According to r2SCAN, LiTlF<sub>4</sub> [P3] has a total magnetic moment per atom of 0.00 μ_B/atom.
At the r2SCAN level, PbTiF<sub>6</sub> [Fm-3m] shows a total magnetic moment per atom of 0.00 μ_B/atom.
At the r2SCAN+rVV10 level, CsScCl3 [P63/mmc] (remark: the magnetic order is undecided) shows a total magnetic moment per atom of 0.00 μ_B/atom.
According to r2SCAN, ScTc [Pmma] has a total magnetic moment per atom of 0.00 μ_B/atom.
According to r2SCAN, LuHfTaO6 [Pna21] has a total magnetic moment per atom of 0.00 μ_B/atom.
According to r2SCAN, Pa<sub>2</sub>Os<sub>2</sub>Sn [P4/mbm] has a total magnetic moment per atom of 0.00 μ_B/atom.
At the r2SCAN+rVV10 level, Mn<sub>7</sub>O<sub>8</sub> [Fm-3m] shows a total magnetic moment per atom of 0.20 μ_B/atom.
At the r2SCAN level, SrLaFe2O6 [C2] shows a total magnetic moment per atom of 0.00 μ_B/atom.
According to r2SCAN, PaTiAs [P4/nmm] (remark: the magnetic order is undecided) has a total magnetic moment per atom of 0.40 μ_B/atom.
According to r2SCAN, LiYSi2O6 [C2/c] has a total magnetic moment per atom of 0.00 μ_B/atom.
According to r2SCAN, NaMnHO [Cc] has a total magnetic moment per atom of 0.00 μ_B/atom.
At the PBE level, YIrGa [Pnma] shows a total magnetic moment per atom of 0.00 μ_B/atom.
At the BEEF-vdW level, Li<sub>2</sub>BaSrBr<sub>6</sub> [Pm] shows a total magnetic moment per atom of 0.00 μ_B/atom.
At the r2SCAN level, NbMo<sub>2</sub>O<sub>6</sub> [P4<sub>2</sub>/mnm] shows a total magnetic moment per atom of 0.00 μ_B/atom.
According to PBE, AuPO3 [R32] has a total magnetic moment per atom of 0.00 μ_B/atom.
At the r2SCAN+rVV10 level, Ca<sub>2</sub>CuO<sub>3</sub> (dicalcium cuprate) [Immm] shows a total magnetic moment per atom of 0.00 μ_B/atom.
At the r2SCAN+U level, Al<sub>8</sub>V<sub>5</sub>O<sub>20</sub>(PO<sub>4</sub>)<sub>3</sub> [P1] shows a total magnetic moment per atom of 0.00 μ_B/atom.
At the r2SCAN+U level, Fe<sub>4</sub>O<sub>5</sub>(OH)<sub>3</sub> [Pm] shows a total magnetic moment per atom of 0.06 μ_B/atom.
According to r2SCAN+rVV10, KOH·4H<sub>2</sub>O [Cmm2] has a total magnetic moment per atom of 0.00 μ_B/atom.
According to r2SCAN+rVV10, PtPoO4 [Pnna] has a total magnetic moment per atom of 0.00 μ_B/atom.
According to r2SCAN, NdIrAsH [P4/nmm] (remark: 4f moments left out) has a total magnetic moment per atom of 0.00 μ_B/atom.
At the r2SCAN level, MgSiF<sub>6</sub> (magnesium hexafluorosilicate) [Fm-3m] shows a total magnetic moment per atom of 0.00 μ_B/atom.
At the PBE level, Rb<sub>2</sub>SnO<sub>3</sub> (rubidium stannate) [Cmc2<sub>1</sub>] shows a total magnetic moment per atom of 0.00 μ_B/atom.
At the r2SCAN level, CuSb<sub>2</sub>As<sub>2</sub>I [P-1] shows a total magnetic moment per atom of 0.00 μ_B/atom.
At the PBE level, BaMnCrF<sub>7</sub> [Imma] shows a total magnetic moment per atom of 0.80 μ_B/atom.
At the r2SCAN level, TiAl<sub>2</sub> [P4/nmm] shows a total magnetic moment per atom of 0.00 μ_B/atom.
According to r2SCAN+U, HT-lithium cobalt oxide has a total magnetic moment per atom of 0.00 μ_B/atom.
At the r2SCAN level, Hf<sub>2</sub>ZrB<sub>6</sub> [P6/mmm] shows a total magnetic moment per atom of 0.00 μ_B/atom.
According to r2SCAN+rVV10, GdBiI<sub>6</sub> [P-31c] has a total magnetic moment per atom of 0.88 μ_B/atom.
According to HSEsol, CaLu<sub>2</sub>Se<sub>4</sub> [C2/m] has a total magnetic moment per atom of 0.00 μ_B/atom.
According to PBE, CaCO<sub>3</sub> (calcium carbonate) [P2<sub>1</sub>2<sub>1</sub>2<sub>1</sub>] has a total magnetic moment per atom of 0.00 μ_B/atom.
According to r2SCAN, Ta<sub>5</sub>Ge<sub>3</sub> [I4/mcm] has a total magnetic moment per atom of 0.00 μ_B/atom.